monoclinic ZrO2, substitutional Pd on the Zr site (Pd(Zr)), spin-polarized, total moment 1 μB at charge state +1 and 0 μB at charge state 0; r2SCAN (remark: the same atoms are lower as another defect; such values missed their lab check); effective phonon energy (charge +1, along the +1/0 configuration coordinate) 28 meV; relaxation energy (charge 0, from the geometry of charge +1) 0.81 eV; Huang Rhys factor (charge 0, from the geometry of charge +1) 18; effective phonon energy (charge 0, along the +1/0 configuration coordinate) 35 meV; emission width at 0 K (electron capture at charge +1) 0.49 eV
(101)-oriented alpha-cristobalite SiO2 with 4.9 Q3 Si-OH surface sites per nm², band of the Mo-O stretch of OH bonded to Mo (one mode per cell) at the reacting site before the step O-MoCl3(OH)* + H2O → O-MoCl2(OH)2* + HCl (earlier: MoCl5 binds at O-H and loses Cl as HCl, then H2O replaces the grafted group's Cl with OH, releasing HCl), cell area 1.6 nm²; PBEsol; mean length of the stretching bonds 1.850 Å
Ge dangling bond backed by two Si and one Ge near the interface of SiO2 on relaxed Si0.5Ge0.5(001), 0.9 Å into the Si0.5Ge0.5 from interface 1, total charge 0, reaction: Ge• + NH3 → Ge-NH2 + H; HISS (remark: one path at one site in one model; the bonds that change differ from those named; the released atom ends up bonded, not free; not checked against measurements); reverse barrier 0.18 eV
tetragonal GeO2, complex formed by substitutional Si on the Ge site and substitutional Ga on the Ge site (Si(Ge)–Ga(Ge)), charge 0, spin 1/2, about Cs symmetry, nucleus: O with 1 Si at 1.83 Å and 2 Ge at 1.92 Å, 2.51 Å from the atom with the most spin, mean of 2 alike; DD-PBE0 on HSE06 geometries; isotropic ¹⁷O hyperfine coupling a -9.71 MHz; axial ¹⁷O hyperfine coupling b (A∥ = a + 2b) -10.5 MHz; quadrupole coupling eQVzz/h of ¹⁷O 7.10 MHz; net spin on the atom (in its Voronoi cell) 0.057 electrons